Simulation summary

W Σ5(310) with C by PBE => specific grain-boundary energy 0.749 J m⁻², E_seg (weakest-bound solute) -2.88 eV, grain boundary excess volume per unit area 0.380 angstrom
Al Σ5(210) grain boundary co-doped with Cu and Sc by PBE => specific grain-boundary energy 0.022 J m⁻², E_seg -0.565 eV per solute, grain boundary excess volume per unit area 1.19 angstrom
Σ5(310) GB in W with two B solutes by DFT (PBE) => specific grain-boundary energy -2.16 J m⁻², interface separation work (W_sep) 6.12 J m⁻², E_seg (weakest-bound solute) -4.31 eV, grain boundary excess volume per unit area 0.463 angstrom